Calculations on orthorhombic LaO [Fddd, orthorhombic] with r2SCAN+rVV10 yield a size of the O NMR quadrupolar coupling CQ of 0.572 MHz and a highest ν_NQR(O) of 0.166 MHz.